DFT results

At the GGA-PBE level, Ti4Mo2CN (P-3m1) shows a density of states within about 0.2 eV of the Fermi energy of 0.886 states/eV per atom.

At the PW91 level, CuRu₃Al₂ (P3̄m1) (lattice parameters set to NbRu₃Al₂ values) shows a density of states within about 0.2 eV of the Fermi energy of 1.257 states/eV per atom.

According to LAK, NbSiC (P4/nmm) has a density of states within about 0.2 eV of the Fermi energy of 0.438 states/eV per atom.

At the GGA-PBE level, hcp La (P63/mmc) (-2.25% biaxial strain in the (10-10) plane) shows a density of states within about 0.2 eV of the Fermi energy of 1.857 states/eV per atom.